{"formula": "individual W atom on an uncovered GaAs(110) substrate", "case": "including reactive configurations with the surface", "xc": "GGA-PBEsol", "remark": "the same calculation in r2SCAN+rVV10 missed its lab check; may include a change of the surface itself; an atom lies within the surface; it reacts with the surface, and a lower structure may well be missing", "binding energy relative to the free atom (positive = bound) [eV]": 5.95}
{"formula": "cubic yttrium(III) oxide", "sg": "Ia-3, #206", "case": "Ca–N complex (Ca_Y–N_O), charge +3, C1 symmetry, local vibrational mode: the 3rd highest of 3, mostly of atoms other than the defect's N", "xc": "r²SCAN", "remark": "its lab check passed, but had no case like this", "ω_harm [cm⁻¹]": 689, "harmonic wavenumber after ¹⁴N → ¹⁵N isotopic substitution at the defect N atom [cm⁻¹]": 687}
{"formula": "fully OH-passivated Si(111) (one group on each first-layer atom)", "case": "band of the O-H stretch of OH bonded to Si (one mode per cell) at the reacting site after the step O-H* + MoO2Cl2 → O-MoO2Cl* + HCl, 1.2 nm² supercell", "xc": "GGA-PBEsol", "remark": "not checked against measurements; an idealized termination; the product may have lower forms; rough, from few k-points", "total in-plane IR intensity per cell (both components added) [km/mol]": 130}
{"formula": "(001) MgO/BeO superlattice in the rock-salt structure", "case": "2 and 1 cation planes in turn, stress-free, space group Cm, pseudocubic axes a ≤ b", "xc": "GGA-PBEsol", "remark": "not checked against measurements; the rock-salt cell is probably only metastable; functionals give different forms of the rock-salt cell", "lattice parameter along the a axis [Å]": 4.088, "length of lattice vector b [Å]": 4.088, "c lattice parameter [Å]": 4.416, "unit-cell volume per formula unit (V/Z) [Å^3]": 18.43, "maximum lattice angle deviation from 90° [degrees]": 1.6}
{"formula": "monoclinic zirconium oxide", "case": "Nb–H complex (Nb_Zr–H_i), charge +1, spin 1/2, about C1 symmetry, nucleus: Zr with 7 O at 2.05 to 2.26 Å, 3.41 Å from the atom with the most spin", "xc": "HSE06", "remark": "hardly checked against measurements for such a metal; the isotropic part is numerically unsure by about 3 MHz; the isotropic part lacks core polarization", "⁹¹Zr principal hyperfine coupling constant of smallest magnitude [MHz]": -9.66, "A(⁹¹Zr) principal value (middle in magnitude) [MHz]": -10.9, "⁹¹Zr hyperfine interaction tensor eigenvalue of greatest magnitude [MHz]": -11.4}
{"formula": "ruthenium metal", "sg": "Fm-3m, #225", "case": "under (111)[1-10] shear, all other stress components relaxed", "xc": "r²SCAN", "remark": "past the first instability in r2SCAN", "bond length d of the most stretched Ru–Ru pair at a shear strain of 10.5% [Å]": 2.799, "bond length d of the most stretched Ru–Ru pair at a shear strain of 14% [Å]": 2.849, "bond length d of the most stretched Ru–Ru pair at a shear strain of 17.5% [Å]": 2.903, "bond length d of the most stretched Ru–Ru pair at a shear strain of 21% [Å]": 2.963, "bond length d of the most stretched Ru–Ru pair at a shear strain of 24.5% [Å]": 3.027}
{"formula": "the aqueous oxidation of the Ge-H bond of Ge(SiH3)3-H (a cluster model of SiGe) by ClO⁻", "case": "3 further explicit waters, etchant at 1 mol/L, one-step oxidation", "xc": "ωB97M-V/C-PCM//B3LYP-D4", "remark": "this method missed its lab check; the change with temperature is unreliable; B3LYP-D4 and ωB97M-V disagree, so the saddle may be misplaced; only the oxidant's O transfer was searched, and its Cl transfer may be much faster; ωB97M-V's barriers for Ge and SiGe are far above those from measured etch rates", "log10 of the pseudo-first-order Eyring rate constant per bond in s⁻¹ at 80 °C and 1 mol/L etchant": -6.0}
{"formula": "clean Cu(111)", "case": "In atom (bonded to 3 Cu of the surface) of reacted InI3 (split into In (on Cu) and 3 × I (on Cu)), areal coverage of 1.14 per square nanometer", "xc": "r2SCAN on r2SCAN+rVV10 geometries", "remark": "other products may be lower", "ground-state QTAIM charge of In [e]": 0.50, "In Bader charge (core-hole state, incl. hole charge) [e]": 0.55, "core-hole-induced increase in the adsorbate's Bader electron count (overestimates CT)": 0.93}
{"formula": "six-coordinate site of α-AlF3(01-12)", "case": "ligand transfer F* + Al(C2H5)3 → C2H5* + AlF(C2H5)2, which hands C2H5 to a top Al atom (originally bonded to 6 F), surface unit cell of 1.92 nm²", "xc": "transition-state theory on ωB97M-V//r2SCAN+rVV10", "remark": "r2SCAN+rVV10 missed its lab check on barriers; a higher saddle may lie on the way; a lower path may exist; the products lie above the transition state", "log10 of the rate constant (s⁻¹) from the adsorbed state at 150 °C": -2.4, "log10 of the rate constant (s⁻¹) from the adsorbed state at 250 °C": 0.6, "log10 of the rate constant (s⁻¹) from the adsorbed state at 350 °C": 2.5}
{"formula": "layered hexagonal Al0.75Sc0.25N (held flat) where O fills 6.25% of the anion sites and compensating vacancies fill 2.08% of the cation sites", "case": "lattice-matched in plane to wurtzite (0001), biaxially strained by -1%, one SQS supercell (Al35Sc12N45O3)", "xc": "HSE06 on r2SCAN+rVV10 geometries", "remark": "this method missed its lab check", "calculated band gap Eg (counting any defect levels) [eV]": 3.08}
{"formula": "orthorhombic Pmc2₁ MgZnO2 with W at 1.3×10²¹ cm⁻³ on 6.25% of Mg sites", "case": "ordered alloy, neutral dopants (periodic supercell), pristine r2SCAN lattice, site symmetry Cs, spin-orbit coupling excluded", "xc": "TASK on r2SCAN geometries", "remark": "not checked against measurements; another form is close in energy, and other methods may prefer it", "calculated centroid of the lowest majority-spin W-d-derived gap state relative to E_VBM [eV]": 2.58, "calculated bottom of the lowest majority-spin W d level in the gap (above the valence band edge) [eV]": 2.35, "calculated top of the lowest majority-spin W d-derived in-gap level above the valence band maximum [eV]": 2.63, "occupation of the lowest W d gap level in the majority-spin channel [%]": 100, "share on W of the lowest majority-spin W d level in the gap [%]": 63}
{"formula": "θ-aluminium oxide", "case": "vacant Al site (Vac_Al), Al site, CN = 4 (O), d_avg = 1.77 Å, M = 2 μB (q = +1), 3 μB (q = 0)", "xc": "HSE06", "remark": "the spin is unsure; one vibration describes it poorly; from an extrapolated curve; such values missed their lab check", "dimensionless Huang–Rhys coupling constant S for the defect relaxing in charge state 0 from its charge +1 geometry": 130}
{"formula": "HfSiO4", "sg": "I41/amd", "case": "F on O's site next to P on Si's site, charge +1, spin 1/2, about Cs symmetry, nucleus: O with 1 Si at 1.65 Å and 2 Hf at 2.16 to 2.24 Å, 2.57 Å from the atom with the most spin", "xc": "r2SCAN on HSE06 geometries", "remark": "this charge is never the stable one; in a test radical the isotropic part was over 25% off the all-electron value", "Fermi contact hyperfine coupling a_iso of ¹⁷O [MHz]": -38.6, "¹⁷O anisotropic HFCC A_aniso (A∥ = A_iso + 2A_aniso) [MHz]": -10.5}
{"formula": "β-Si3N4(0001) with 6.0 NH2 and 6.0 NH per nm²", "case": "reaction N-H* + ScCp3 → N-Sc(C5H5)2* + CpH (first ligand exchange), 1.50 nm² cell", "xc": "transition-state theory on rev-vdW-DF2//r2SCAN+rVV10", "remark": "r2SCAN+rVV10 missed its lab check on barriers", "log10 of the rate constant (s⁻¹) for reaction from the adsorbed state at 100 °C": -5.1, "log10 of the rate constant (s⁻¹) for reaction from the adsorbed state at 200 °C": -1.3, "log10 of the rate constant (s⁻¹) for reaction from the adsorbed state at 300 °C": 1.1, "log10 of the rate constant (s⁻¹) for reaction from the adsorbed state at 400 °C": 2.9}
{"formula": "first reaction intermediate in the aqueous-phase scission of the Si–N linkage of SiF3–N(SiH3)2 (modelling SiNₓ) by F⁻", "case": "2 further explicit waters, etchant at 1 mol/L, associative path; at this point: adduct", "xc": "B3LYP-D4/C-PCM", "Si–N distance to the leaving group [Å]": 1.734}
{"formula": "second transition state in the aqueous oxidation of the Si-C bond of Si(OH)2F-CH2SiH3 (a cluster model of SiC or SiCO) by H2O2", "case": "3 further explicit waters, etchant at 1 mol/L, multistep oxidation; at this point: C-O forms, Si-C breaks, O-O breaks and H transfer", "xc": "ωB97M-V/SMD//B3LYP-D4", "remark": "probably too high, as this functional overestimates saddles with a long O-O bond", "Wiberg bond order between the central Si and the leaving C": 0.52, "IAO partial charge of the central Si [e]": 1.89, "partial charge on the leaving carbon from intrinsic atomic orbital analysis [e]": -1.00}
{"formula": "a-Al2O3 with Pt(111) top and bottom electrodes", "case": "O atom (bonded to 5 Al at 1.97 to 2.13 Å; 4.7 Å into the amorphous Al2O3 from the electrode's outer plane) in a stack", "xc": "r2SCAN ΔSCF", "remark": "atoms' shifts narrowly missed their lab check; one small model of the interface; the shift's zero is unsure by a few tenths of an eV", "O 1s core-electron binding energy shift (ΔCEBE), zeroed at the mean for amorphous Al2O3 lying 3 to 5.5 Å from the metal [eV]": 0.27}
{"formula": "amorphous InGaZnO4 (cooled at 270 K/ps)", "case": "O atom (neighbours Ga at 1.83 Å (which has 5 O), Ga at 1.89 Å (5 O), In at 2.13 Å (5 O)), defect-free, quenched sample 5, rearranged to a lower form, 1 eV broadening, energy scale calibrated to ZnO's measured peak", "xc": "r2SCAN with half a core hole", "remark": "such values missed their lab check; a learned potential made the glass", "onset energy of the oxygen K-edge NEXAFS spectrum at the 0.25 Mb level [eV]": 532.38, "absorption-weighted mean photon energy ⟨E⟩ at the O K edge from 528 to 548 eV [eV]": 539.53, "position of the 1st of 2 absorption peaks at the O K edge [eV]": 535.0, "energy of the 2nd of 2 peaks in the O K-edge XANES [eV]": 539.8}
{"formula": "aqueous cleavage of the Si-O bond of Si(OH)3-OCH3 (a cluster model of deposited SiO2) by water (helped by H3PO4)", "case": "3 additional explicit water molecules, 1 M etchant, associative mechanism", "xc": "PBE0-D3(BJ)/SMD//B3LYP-D4", "remark": "this method missed its lab check", "effective activation Gibbs energy at 25 °C (maximum rise above the lowest preceding minimum, reactants included) [kJ mol⁻¹]": 65.8, "log10 of the pseudo-first-order Eyring rate constant per bond in s⁻¹ at 25 °C and 1 mol/L etchant": 1.3}
{"formula": "Ga-Zn-O in the amorphous phase (Ga:Zn at. ratio 1:2)", "case": "O atom (bonded to 1 Ga and 2 Zn; 3.11 Å from the defect) at interstitial H (charge +1; as a hydroxyl; nearest metals Zn at 2.3 Å, Zn at 2.5 Å, Ga at 2.6 Å, Zn at 2.8 Å and Ga at 2.9 Å)", "xc": "LAK on r2SCAN geometries", "remark": "such values missed their lab check; a learned potential made the glass; includes a lasting rearrangement of the glass", "NQCC C_Q for ¹⁷O [MHz]": 5.13}
{"formula": "wurtzite AlN", "sg": "P63mc", "case": "Zr on Al's site next to interstitial H, charge -1, spin 1/2, about Cs symmetry, nucleus: Al with 4 N at 1.81 to 1.90 Å, 3.23 Å from the atom with the most spin, mean of 2 alike", "xc": "DD-PBE0 on HSE06 geometries", "remark": "the sign means little, as η is near 1", "quadrupole coupling constant CQ(²⁷Al) [MHz]": 3.78}
{"formula": "a-In–Ga–Zn–O with cation ratio In:Ga:Zn = 2:1:1", "case": "Ga atom (bonded to 5 O; 3.96 Å from the defect) at interstitial H (charge -1; as a hydroxyl; nearest metals In at 2.4 Å, Ga at 2.5 Å, In at 2.8 Å, In at 2.8 Å and In at 3.2 Å)", "xc": "LAK on r2SCAN geometries", "remark": "such values missed their lab check; a learned potential made the glass; it may ionize in a larger cell; metals trap two of the electrons, and in HSE06 such forms are almost never as stable as charge +1; includes a lasting rearrangement of the glass", "⁷¹Ga quadrupole coupling constant (C_Q) [MHz]": 15.9}
{"formula": "Si dangling-bond defect of the Si_2O≡Si type near the interface of HfO2 on Si(001)", "case": "0.4 Å into the Si from interface 1, the upper (001) face of Si against HfO2, total charge 0, reaction: Si-F + H2O → Si-OH + HF", "xc": "HSE06 + transition-state theory with a kT/h prefactor", "remark": "one path at one site in one model; an end point may not be fully relaxed; more than one step, with one saddle converged; not checked against measurements", "log10 kf (kf in s⁻¹, ZPE-corrected) at 125 °C": 4.5, "log10 kf (kf in s⁻¹, ZPE-corrected) at 400 °C": 8.2}
{"formula": "zinc(II) selenide", "case": "antisite Se on the Zn sublattice (Se_Zn), net magnetization 0 μB (q = 0), 1 μB (q = -1)", "xc": "HSE06", "remark": "one vibration describes it poorly; from an extrapolated curve; such values missed their lab check", "dimensionless Huang–Rhys coupling constant S for the defect relaxing in charge state -1 from its charge 0 geometry": 100}